Calculated properties

## AlO (space group Immm)
HSE06 results
V/N: 12.5 Å3/atom